First-principles data

baddeleyite-type HfO$_2$, Va$_{\mathrm{O}}$-Ca$_{\mathrm{Hf}}$ associate, O site in a shell of 3 Hf, mean radius 2.08 Å, charge states 0 and -1 with net moments of 0 μB and 1 μB respectively, the -1 state being metastable by DFT-HSE06 (remark: the host also self-traps holes; such barriers missed their lab check, and real ones can be far lower) → height of the crossing point above the initial-state minimum in the configuration coordinate diagram, hole capture at q = -1 2.28 eV, Marcus activation energy for hole capture by the defect in charge state -1 1.72 eV
4H-SiC (P63mc), B on C's site next to a vacancy of C, on the quasi-cubic site of C and the quasi-cubic site of C, net spin 1 μB at charge 0 and 0 μB at charge -1 by DFT-r2SCAN (remark: such barriers missed their lab check, and real ones can be far lower) → ΔE$_b$ for electron capture, q = 0 (classical, from potential energy curves along the configuration coordinate) 0.03 eV, Marcus barrier for electron capture in charge state 0 0.03 eV, Marcus activation energy for hole capture by the defect in charge state -1 0.42 eV
α-Al2O3 (R-3c), interstitial Fe, net spin 1 μB at charge -1 and 2 μB at charge -2 by HISS (remark: one charge is never the lowest (negative U); the spin is unsure; a lower electronic state was found; the carrier changes its orbital on the way; one vibration describes it poorly; such barriers missed their lab check, and real ones can be far lower) → ΔE$_b$ for electron capture, q = -1 (classical, from potential energy curves along the configuration coordinate) 0.37 eV